Computed values

## Rb₂Mn₃Te₄ in #72, compare: mixture
PBEsol against the same mixture relaxed again results
PBEsol energy relative to the mixture of competing phases: -32 meV per atom

## SrZn5 in Pnma
r2SCAN results
heat of formation: -0.26 eV per atom